r2SCAN gives the lead monoxide (112) surface (I41/a) an ionization energy of 4.93 eV.
r2SCAN gives the TaMo5N9 (012) surface (Cm) a surface energy of 2.08 J/m2.